First-principles data

insertion reaction MoI4 + SiCl2 → Mo(SiCl2I)I3 in the gas phase; ωB97X-D3(BJ) (remark: the bond is only partly broken in the product); separation in the product of the molybdenum and iodine atoms whose bond was cleaved: 2.91 Å; Mayer bond order of the broken Mo-I bond in the product: 0.54; length of the new molybdenum–silicon bond in the reaction product: 2.39 Å; Mayer bond index for the Mo-Si bond formed in the product: 1.02; length of the new silicon–iodine bond in the reaction product: 2.47 Å; Mayer bond index for the Si-I bond formed in the product: 0.92